Mg2HgZnS4 [P3m1], (11-20) surface, 6.0 Å film; DFT (PBEsol); electron affinity χ: 3.8 eV
YClBr₂ [C2/m, #12], free-standing 2D crystal, 1L nanosheet; r2SCAN+D3(BJ); calculated band gap: 4.7 eV
Pb6SnS7 [Immm], Cl substituting for S (site 4 of 4), 1 in 14; r2SCAN+SOC (remark: doubtful); substitution energy: -0.4 eV
Nb₄O₅ [P4₂/nmc, #137], N-on-O substitution (site 1 of 2), on 1 of 20 sublattice sites; PBEsol+DMFT; largest lasting magnetic moment of any d shell in the paramagnetic regime: 0.128 μ_B; highest instantaneous on-site magnetic moment of the d electrons: 1.581 μ_B
Ru₂Ca₂O₇ [Imma, #74], Co-on-Ru substitution (site 1 of 2), on 1 of 8 sublattice sites; DFT (PBEsol) (remark: doubtful); net spin magnetic moment per cell: 2.437 μ_B
ZrY₂Sb₃ (110) surface [I4/mmm, #139], film thickness 12.0 Å; r2SCAN+SOC (remark: doubtful: it includes the strain energy of another functional's geometry); surface energy σ: 0.5 J/m^2
Rb2MgMnF6 [P4/mmm], neutral Mn interstitial, 30-atom cell; DFT (r2SCAN) (remark: not the ground state); maximum host-atom displacement: 1.182 Å
Al₂Cu₂Pd₂TiZr [P4̄m2, #115]; DFT (r2SCAN); reflectance (589 nm): 46.53 %; refractive index at a wavelength of 589 nm: 2.927; imaginary part of the refractive index at 589 nm: 2.545; refractive index at a wavelength of 193 nm: 1.402; imaginary part of the refractive index at 193 nm: 2.551
BiNiTe [Pmn2₁, #31], Co-on-Ni substitution, on 1 of 8 sublattice sites; MACE-MPA-0 (machine-learned potential); substitution energy: 0.3 eV
PdFe₂B₂ [P4/mbm, #127]; PBEsol+DMFT; largest lasting magnetic moment of any d shell in the paramagnetic regime: 1.315 μ_B; highest instantaneous on-site magnetic moment of the d electrons: 2.123 μ_B; quasiparticle mass enhancement 1/Z: 2.991
CuCo₂Nb₂ [P4/mbm, #127]; HSEsol; calculated band gap: 0.0 eV
CdNa₂STe [P3m1, #156], N-on-S substitution, doped with 16.7% nitrogen; hybrid DFT (HSE06); net spin magnetic moment per cell: 1 μ_B; maximum local spin moment: 0.634 μ_B
ZnTi₄GeC₂ (112̄0) surface [P6̄m2, #187], film thickness 4.6 Å; hybrid DFT (HSE06); calculated band gap: 0.0 eV
FeSc₄Te (001) surface [C2/c, #15], film thickness 10.1 Å; HISS; work function: 3.3 eV
Zr2PdSb3 [P-4m2], neutral Sb vacancy (5-fold site), 24-atom cell, from the pure elements; DFT (LDA) (remark: doubtful: it includes the strain energy of another functional's geometry); formation energy: 2.9 eV
Cu₂Ag₇ [C2/m, #12]; vdW-DF2; N(E) within ~0.4 eV of EF: 0.275 states/eV per atom